First-principles data

Calculations on Sc2Pd4CuSn intermetallic (R-3m, No. 166) with r²SCAN yield a N(E_F) including spin-orbit coupling of 0.42 per eV per atom.

Calculations on WCo3 (I4/mmm) with r²SCAN yield a N(E_F) including spin-orbit coupling of 0.56 per eV per atom and a SOC-corrected cohesive energy of 5.23 eV/atom.

With r²SCAN, we obtain for Mg2Ir5ZnP2 (P4/mbm) a N(E_F) including spin-orbit coupling of 0.25 per eV per atom and a SOC-corrected cohesive energy of 4.85 eV/atom.

With r²SCAN, we obtain for Ti4C2BiSb (P-6m2) a N(E_F) including spin-orbit coupling of 0.70 per eV per atom.

Calculations on TiRhIrPt intermetallic (Pmmm, No. 47) with r²SCAN yield a N(E_F) including spin-orbit coupling of 0.42 per eV per atom and a SOC-corrected cohesive energy of 6.18 eV/atom.

With r²SCAN, we obtain for Ti3AuC (P21/m) a N(E_F) including spin-orbit coupling of 0.59 per eV per atom.

With r²SCAN, we obtain for neptunium hafnium zirconium nitride (Np3HfZr2N6) (C2/m, No. 12) a N(E_F) including spin-orbit coupling of 0.43 per eV per atom.

With r²SCAN, we obtain for HfPt3Al (C2/m) a N(E_F) including spin-orbit coupling of 0.31 per eV per atom and a SOC-corrected cohesive energy of 6.05 eV/atom.

Calculations on barium gold silicide (BaAu4Si) (Cmcm, No. 63) with r²SCAN yield a N(E_F) including spin-orbit coupling of 0.28 per eV per atom.

Calculations on CsCoPuSe3 (Cmcm) with r²SCAN+rVV10 yield a N(E_F) including spin-orbit coupling of 0.27 per eV per atom.

Calculations on nickel platinum germanide (Ni3PtGe2) (P4mm, No. 99) with r²SCAN yield a N(E_F) including spin-orbit coupling of 0.22 per eV per atom.

With r²SCAN, we obtain for Au4Al intermetallic (P2_13, No. 198) a N(E_F) including spin-orbit coupling of 0.28 per eV per atom.

With r²SCAN, we obtain for barium platinum indium arsenide (Ba2Pt6InAs) (R-3m, No. 166) a N(E_F) including spin-orbit coupling of 0.47 per eV per atom.

Calculations on Ti3TaSn2 (Cmmm) with r²SCAN yield a N(E_F) including spin-orbit coupling of 0.61 per eV per atom.

Calculations on Ag3Sn intermetallic (Fm-3m, No. 225) with r²SCAN yield a N(E_F) including spin-orbit coupling of 0.22 per eV per atom.

Calculations on YZrPt6 intermetallic (P4/mmm, No. 123) with r²SCAN yield a N(E_F) including spin-orbit coupling of 0.43 per eV per atom and a SOC-corrected cohesive energy of 6.14 eV/atom.